First-principles data

compound  symmetry  system  theory  remark  result
Co1 Pt1 Zn2(110) surface  Fm3̄m, cubic  4.2 Å thick film  PBEsol+DMFT  -  largest long-lived d-shell local moment in the paramagnetic state 1.421 Bohr magnetons; largest instantaneous d-shell magnetic moment 1.725 Bohr magnetons; m*/m_band 5.893
Ag2FeSnS4  Pmn21  -  PBEsol+DMFT  not the ground state  largest long-lived d-shell local moment in the paramagnetic state 3.760 Bohr magnetons; largest instantaneous d-shell magnetic moment 3.825 Bohr magnetons
Co7 Mn3  P4/mmm, tetragonal  -  PBEsol+DMFT  not the ground state  largest long-lived d-shell local moment in the paramagnetic state 1.034 Bohr magnetons; largest instantaneous d-shell magnetic moment 2.266 Bohr magnetons; m*/m_band 2.028
Cr1 Sb1 Se1  P2₁3, cubic  neutral Sb vacancy (VSb), supercell size: 24 atoms  PBEsol+DMFT  -  largest long-lived d-shell local moment in the paramagnetic state 3.968 Bohr magnetons; largest instantaneous d-shell magnetic moment 4.101 Bohr magnetons
Ba2TiRuO6  I4/mmm  -  PBEsol+DMFT  -  largest long-lived d-shell local moment in the paramagnetic state 1.570 Bohr magnetons; largest instantaneous d-shell magnetic moment 2.000 Bohr magnetons
AlB2-type VB₂  -  Al replacing B (Al_B), substituted fraction x = 1/16  PBEsol+DMFT  -  largest long-lived d-shell local moment in the paramagnetic state 0.149 Bohr magnetons; largest instantaneous d-shell magnetic moment 1.776 Bohr magnetons
Na1 Rh1 S2  P3̄m1, trigonal  -  PBEsol+DMFT  -  largest long-lived d-shell local moment in the paramagnetic state 0.021 Bohr magnetons; largest instantaneous d-shell magnetic moment 1.158 Bohr magnetons
Co1 Cu1 Ni1 S4  Imma, orthorhombic  -  PBEsol+DMFT  -  largest long-lived d-shell local moment in the paramagnetic state 0.092 Bohr magnetons; largest instantaneous d-shell magnetic moment 1.295 Bohr magnetons
Co1 Ge2 Sr1(112̄0) surface  R3̄m, rhombohedral  8.0 Å thick film  PBEsol+DMFT  -  largest long-lived d-shell local moment in the paramagnetic state 0.580 Bohr magnetons; largest instantaneous d-shell magnetic moment 1.459 Bohr magnetons; m*/m_band 1.500
O6 Ti2 V1  C222, orthorhombic  Pd replacing vanadium (Pd_V), substituted fraction x = 1/4  PBEsol+DMFT  -  largest long-lived d-shell local moment in the paramagnetic state 0.883 Bohr magnetons; largest instantaneous d-shell magnetic moment 1.567 Bohr magnetons
Mn1 Ni3 Zn2  P3̄m1, trigonal  -  PBEsol+DMFT  -  largest long-lived d-shell local moment in the paramagnetic state 3.454 Bohr magnetons; largest instantaneous d-shell magnetic moment 3.611 Bohr magnetons
Ni1 Se6 V2  C2/m, monoclinic  -  PBEsol+DMFT  -  largest long-lived d-shell local moment in the paramagnetic state 0.118 Bohr magnetons; largest instantaneous d-shell magnetic moment 1.812 Bohr magnetons